[vdW-DF3-opt2] Ge2S2SeTe (Pm, #6): DOS within ~0.2 eV of E_F = 0.286 states/eV per atom